DFT results

[rev-vdW-DF2] reaction Ir(C2H4)2Cp(g) + 2 Al(CH3)3(g) → IrAl(s) + AlCp(g) + 7/2 C2H4(g) + 3 CH4(g) (remark: this method missed its lab check, putting depositions too far uphill): reaction energy without zero-point or thermal corrections = -1.70 eV, ΔG at 200 °C with each gas at 1 bar = -4.22 eV, ΔG at 300 °C with each gas at 1 bar = -4.73 eV, ΔG at 400 °C with each gas at 1 bar = -5.21 eV
[optB88-vdW//rev-vdW-DF2] the reaction CoH(PF3)4(g) + 1/2 Si2H6(g) → CoSi(s) + 4 PF3(g) + 2 H2(g) (remark: this method missed its lab check, putting depositions too far uphill): reaction energy without zero-point or thermal corrections = 0.82 eV, ΔG at 200 °C with each gas at 1 bar = -2.57 eV, ΔG at 300 °C with each gas at 1 bar = -3.21 eV, ΔG at 400 °C with each gas at 1 bar = -3.83 eV
[rev-vdW-DF2] reaction Ni(iPr-dad)2(g) + 4 SiH2I2(g) → NiSi2(s) + iPr-dad(g) + 2 SiI4(g) + CH3CHCH2(g) + CH2CCH2(g) + 2 HCN(g) + 6 H2(g), iPr-dad: 1,4-diisopropyl-1,4-diazabutadiene (remark: this method missed its lab check, putting depositions too far uphill): reaction energy without zero-point or thermal corrections = 5.08 eV, ΔG at 200 °C with each gas at 1 bar = -1.19 eV, ΔG at 300 °C with each gas at 1 bar = -2.29 eV, ΔG at 400 °C with each gas at 1 bar = -3.41 eV
[RPBE//rev-vdW-DF2] the reaction MoF6(g) + 7 SiH2Cl2(g) → MoSi2(s) + 7/2 SiCl4(g) + 3/2 SiF4(g) + 7 H2(g) (remark: this method missed its lab check, putting depositions too far uphill): reaction energy without zero-point or thermal corrections = -6.86 eV, ΔG at 200 °C with each gas at 1 bar = -8.40 eV, ΔG at 300 °C with each gas at 1 bar = -8.67 eV, ΔG at 400 °C with each gas at 1 bar = -8.95 eV
[r²SCAN+rVV10//rev-vdW-DF2] reaction TiBr4(g) + 13 AlH(CH3)2(g) → Al3Ti(s) + 6 Al(CH3)3(g) + 4 Al(CH3)2Br(g) + 13/2 H2(g) (remark: this method missed its lab check, putting depositions too far uphill): reaction energy without zero-point or thermal corrections = -8.07 eV, ΔG at 200 °C with each gas at 1 bar = -8.06 eV, ΔG at 300 °C with each gas at 1 bar = -8.12 eV, ΔG at 400 °C with each gas at 1 bar = -8.18 eV
[rev-vdW-DF2] reaction 5/2 Mo(s) + CH3OH(g) → Mo2C(s) + 1/2 MoO2(s) + 2 H2(g) (remark: not checked against measurements): reaction energy without zero-point or thermal corrections = -1.41 eV, ΔG at 200 °C with each gas at 1 bar = -2.13 eV, ΔG at 300 °C with each gas at 1 bar = -2.19 eV, ΔG at 400 °C with each gas at 1 bar = -2.26 eV
[optB88-vdW//rev-vdW-DF2] reaction 6 Al(C2H5)3(g) + 1/2 [ScBr3]2(g) → Al3Sc(s) + 3 Al(C2H5)2Br(g) + 6 C2H4(g) + 6 C2H6(g) (remark: this method missed its lab check, putting depositions too far uphill): reaction energy without zero-point or thermal corrections = 1.12 eV, ΔG at 200 °C with each gas at 1 bar = -4.02 eV, ΔG at 300 °C with each gas at 1 bar = -5.03 eV, ΔG at 400 °C with each gas at 1 bar = -6.01 eV
[optB88-vdW//rev-vdW-DF2] overall ALD reaction RuO4(g) + 4 CH3OH(g) → Ru(s) + 4 HCHO(g) + 4 H2O(g) (remark: this method missed its lab check, putting depositions too far uphill): reaction energy without zero-point or thermal corrections = -1.64 eV, ΔG at 200 °C with each gas at 1 bar = -4.11 eV, ΔG at 300 °C with each gas at 1 bar = -4.55 eV, ΔG at 400 °C with each gas at 1 bar = -4.98 eV